First-principles data

Crystal & Space group & Case & Theory & Volume [Å^3/atom] \\
\hline
monoclinic Hf$_3$Ti$_5$Si$_8$ & Pm, No. 6 & +1% biaxial strain in the (001) plane & PET-MAD-S 1.6 (machine-learned potential) & 15.9 \\
trigonal TiWN & P3m1, No. 156 & - & PBEsol & 11.9 \\